DFT results

La-Mg-Fe-Ni compound LaMg2FeNi8 (No. 166)
functional: DFT (r2SCAN)
formation energy: -0.18 eV/atom